harmonic transition-state theory on rev-vdW-DF2 gives Ru(CH₂CHCHCH₂)(CO)₃* dissociation to Ru(CO)₃* + CH₂CHCHCH₂* on CH₂CHCHCH₂-precovered Ru(0001) (1.9 CH₂CHCHCH₂ nm⁻²) (supercell area of 1.59 nm²) (remark: this method missed its lab check on clean surfaces' barriers; may be too fast, as any rise to the separated fragments isn't counted) a log10 of the probability of reaction per impinging gas molecule at 300 °C, provided the layer does not block it of 0.0.

harmonic transition-state theory on rev-vdW-DF2 predicts that the formation of RhCl(CO)* and CO* from RhCl(CO)₂* on rhodium (211) precovered with NH at an areal density of 7.5 × 10¹⁴ cm⁻² (supercell area of 1.07 nm²) (remark: this method missed its lab check on clean surfaces' barriers; the layer rearranges into a higher form than its reference, and a lower one may exist; may be too fast, as any rise to the separated fragments isn't counted) has a log10 of the probability of reaction per impinging gas molecule at 300 °C, provided the layer does not block it of 0.0.